Computed values

molybdenum (space group No. 229), substitutional-interstitial Ag-O pair (Ag on the Mo site), separated by 2.61 Å, 2 host atoms adjacent to both, 5 Mo around O, 108-site supercell | r²SCAN (remark: not checked against measurements; the interaction reaches far, so further shells and periodic images may matter) | E_bind (> 0 attractive, < 0 repulsive): 0.625 eV